- (0001) ilmenite-type magnesium metastannate surface, 9.3 Å thick: DFT (LDA) theoretical lowest direct bandgap 3.288 eV
- InGaAl3As5 (space group R3m): DFT-PBE theoretical lowest direct bandgap 0.335 eV